Computed values

We ran r2SCAN + spin-orbit coupling on Na$_{6}$H$_{5}$F (C2/m, No. 12) and found that its valence spin splitting is 0.00 meV, its valence spin splitting coefficient α is 0.00 eV Å, its conduction spin splitting is 0.00 meV and its conduction spin splitting coefficient α is 0.00 eV Å.